First-principles data

Compound & System & Theory & Remark & Vibrational zero-point term in the forward activation barrier for ¹H [eV] & Zero-point energy contribution to the forward reaction barrier for deuterium [eV] & ZPE correction to the reverse activation energy (H) [eV] & Zero-point energy correction to the reverse barrier for deuterium [eV] & ZPE(final state) − ZPE(initial state), H isotope [eV] & ΔE$_{ZPE}$ (reaction, D) [eV] \\
\hline
near-interface Si dangling-bond defect backed by one Si and two O in SiO$_2$ on Si(110) & 1.4 Å into the amorphous SiO2 from interface 1, total charge +1, reaction: Si-H + H in a bond of the channel → bare Si + H2 & r2SCAN & one path at one site in one model; only H's modes are counted; the same calculation in HSE06 missed its lab check & -0.133 & -0.094 & -0.091 & -0.064 & -0.043 & -0.030 \\